Simulation summary

When LiBi2RuO6 (P2_1/c, No. 14) is calculated with DFT (r2SCAN), the principal component of the electric field gradient at the lithium site is -0.07 ×10²¹ V/m², the EFG asymmetry (Li) is 0.85, the magnitude of the Li quadrupole coupling constant is 0.068 MHz, the highest NQR transition frequency for Li is 0.038 MHz, the principal component of the electric field gradient at the bismuth site is -9.16 ×10²¹ V/m² and the EFG asymmetry (Bi) is 0.59.

We ran r2SCAN+rVV10 on SrHPO3·H2O (P2_1/c, No. 14) and found that its principal component of the electric field gradient at the strontium site is 5.70 ×10²¹ V/m², its EFG asymmetry (Sr) is 0.95, its magnitude of the Sr quadrupole coupling constant is 42.1 MHz, its highest NQR transition frequency for Sr is 6.47 MHz, its principal component of the electric field gradient at the phosphorus site is 1.00 ×10²¹ V/m² and its EFG asymmetry (P) is 0.14.

We ran DFT (r2SCAN) on LaNiSn2 (Cmcm, No. 63) and found that its principal component of the electric field gradient at the lanthanum site is 3.99 ×10²¹ V/m², its EFG asymmetry (La) is 0.78, its magnitude of the La quadrupole coupling constant is 19.9 MHz, its highest NQR transition frequency for La is 3.98 MHz, its principal component of the electric field gradient at the nickel site is -1.06 ×10²¹ V/m² and its EFG asymmetry (Ni) is 0.03.

When Y3Sc3ReTe2 (P-62m, No. 189) is calculated with DFT (r2SCAN), the principal component of the electric field gradient at the rhenium site is 19.4 ×10²¹ V/m², the EFG asymmetry (Re) is 0.00, the magnitude of the Re quadrupole coupling constant is 909 MHz, the highest NQR transition frequency for Re is 273 MHz, the principal component of the electric field gradient at the tellurium site is -7.48 ×10²¹ V/m² and the EFG asymmetry (Te) is 0.00.

When Ca2Cu15Ag2 (R-3m, No. 166) is calculated with DFT (r2SCAN), the principal component of the electric field gradient at the calcium site is 1.02 ×10²¹ V/m², the EFG asymmetry (Ca) is 0.00, the magnitude of the Ca quadrupole coupling constant is 1.01 MHz, the highest NQR transition frequency for Ca is 0.216 MHz, the principal component of the electric field gradient at the silver site is 6.35 ×10²¹ V/m² and the EFG asymmetry (Ag) is 0.00.

We ran r2SCAN+rVV10 on KHg2SeBr8 (P-1, No. 2) and found that its principal component of the electric field gradient at the potassium site is -2.21 ×10²¹ V/m², its EFG asymmetry (K) is 0.47, its magnitude of the K quadrupole coupling constant is 3.23 MHz, its highest NQR transition frequency for K is 1.67 MHz, its principal component of the electric field gradient at the selenium site is -46.4 ×10²¹ V/m² and its EFG asymmetry (Se) is 0.07.

We ran r2SCAN+rVV10 on C4H14I6N2Pb (P2_1/c, No. 14) and found that its principal component of the electric field gradient at the nitrogen site is 1.49 ×10²¹ V/m², its EFG asymmetry (N) is 0.35, its magnitude of the N quadrupole coupling constant is 0.734 MHz, its highest NQR transition frequency for N is 0.615 MHz, its principal component of the electric field gradient at the lead site is -14.3 ×10²¹ V/m² and its EFG asymmetry (Pb) is 0.19.

We ran r2SCAN+rVV10 on Cs2Cu2PdBr6 (C2/m, No. 12) and found that its principal component of the electric field gradient at the cesium site is 4.07 ×10²¹ V/m², its EFG asymmetry (Cs) is 0.16, its magnitude of the Cs quadrupole coupling constant is 0.337 MHz, its highest NQR transition frequency for Cs is 0.072 MHz, its principal component of the electric field gradient at the copper site is 8.96 ×10²¹ V/m² and its EFG asymmetry (Cu) is 0.18.

When LaNiSi (P-6m2, No. 187) is calculated with DFT (r2SCAN), the principal component of the electric field gradient at the lanthanum site is -13.9 ×10²¹ V/m², the EFG asymmetry (La) is 0.00, the magnitude of the La quadrupole coupling constant is 69.4 MHz, the highest NQR transition frequency for La is 14.9 MHz, the principal component of the electric field gradient at the nickel site is 3.35 ×10²¹ V/m² and the EFG asymmetry (Ni) is 0.00.

We ran DFT (r2SCAN) on layered perovskite Li2La2Ti3O10 and found that its principal component of the electric field gradient at the lithium site is 0.22 ×10²¹ V/m², its EFG asymmetry (Li) is 0.00, its magnitude of the Li quadrupole coupling constant is 0.215 MHz, its highest NQR transition frequency for Li is 0.108 MHz, its principal component of the electric field gradient at the lanthanum site is 1.76 ×10²¹ V/m² and its EFG asymmetry (La) is 0.00.

When YAg2SbS4 (P2/m, No. 10) is calculated with DFT (r2SCAN), the principal component of the electric field gradient at the yttrium site is 2.61 ×10²¹ V/m², the EFG asymmetry (Y) is 0.16, the principal component of the electric field gradient at the antimony site is 1.14 ×10²¹ V/m², the EFG asymmetry (Sb) is 0.88, the magnitude of the Sb quadrupole coupling constant is 15.0 MHz and the highest NQR transition frequency for Sb is 4.04 MHz.

When AgSb2As (P4mm, No. 99) is calculated with DFT (r2SCAN), the principal component of the electric field gradient at the silver site is -0.19 ×10²¹ V/m², the EFG asymmetry (Ag) is 0.00, the principal component of the electric field gradient at the arsenic site is -0.94 ×10²¹ V/m², the EFG asymmetry (As) is 0.00, the magnitude of the As quadrupole coupling constant is 7.05 MHz and the highest NQR transition frequency for As is 3.52 MHz.